6H-perovskite NaBa3Ru2O9, substitutional Ir on the Ru site, 1 out of 4 by r2SCAN+rVV10 (remark: not the ground state; doubtful: it includes the strain energy of another functional's geometry) -> substitution energy 0.8 eV